We ran hybrid DFT (HSE06) on Ba4W2SO7 (C2/m) (remark: doubtful: a missing or small moment may come from starting with too little spin, or none) and found that its computed VBM–CBM gap is 0.0 eV.
When RhSn4 (P3121) (at 2 GPa) is calculated with hybrid DFT (HSE06), the computed VBM–CBM gap is 0.0 eV.
We ran PET-OMat-S (machine-learned potential) on BaSrRu₂Rh₄In₈ (P2/m, monoclinic) and found that its E_form is -0.3 eV atom⁻¹.
When Mn₅P₃ (I4/mcm, tetragonal) is calculated with DFT (r2SCAN), the calculated density is 6.191 g/cm3, the average nearest-neighbor distance ⟨d_NN⟩ is 2.375 Å, the lattice parameter along the a axis is 5.866 Å, the c-axis length is 11.46 Å and the mean first-shell distance ⟨R⟩ for the P site is 2.491 Å.
We ran DFT (r2SCAN) on BaCaSn₂O₆ (Amm2, orthorhombic) and found that its calculated density is 6.216 g/cm3, its average nearest-neighbor distance ⟨d_NN⟩ is 2.154 Å, its lattice parameter along the a axis is 8.149 Å, its b lattice parameter is 5.764 Å, its c-axis length is 5.810 Å and its mean bond length between the Sn site and its 6 nearest neighbours is 2.045 Å.
When CsRbOsO₄ (I4̄, tetragonal) is calculated with DFT-PBEsol, the average volume per atom is 26 Å³ per atom.
We ran r²SCAN+SOC on Ta₃Mo₄ (I4/mmm, tetragonal) and found that its computed VBM–CBM gap is 0.0 eV.
When Ca₃Mg (Cmcm, orthorhombic) is calculated with DFT (r2SCAN), the average volume per atom is 38 Å³ per atom.
When TaSn₂ (P6₄22, hexagonal) is calculated with OFR2, the E_form is 0.1 eV atom⁻¹.
We ran DFT (r2SCAN) on Hf₂ZrTiO₈ (P4̄2m, tetragonal) (ε_biax = +1% in the (001) plane) and found that its computed VBM–CBM gap is 3.8 eV.
We ran DFT (LDA) on LiScNiSi (F4̄3m, cubic) and found that its electron effective mass is 0.97 m_e.
We ran DFT (r2SCAN) on Y₂ZrP₃ (P3̄m1, trigonal) (remark: doubtful) and found that its E_form is -1.8 eV atom⁻¹.
We ran DFT-PBEsol on Cs₂KVI₆ (Fm3̄m, cubic) and found that its E_form is -1.2 eV atom⁻¹.
When KCoO₂ (R3̄m, rhombohedral) is calculated with PET-MAD-S 1.6+D3(BJ) (machine-learned potential), the C44 is 71.70 GPa, the polycrystalline Poisson's ratio ν (Hill average) is 0.246, the longitudinal wave velocity of the polycrystalline aggregate is 7.309 km/s, the transverse elastic wave velocity in the polycrystal is 4.243 km/s and the Θ_D (elastic) is 632.3 K.
When Sr4PdAu3 (Pmm2) (-0.75% uniaxial strain along [001]) is calculated with DFT-PBEsol, the strain energy is 0.293 meV atom⁻¹ and the σ_uniaxial (tensile > 0) is -0.401 GPa.
When AuSnSb (F4̄3m, cubic) is calculated with PET-OMat-S (machine-learned potential), the bulk modulus K is 68 GPa.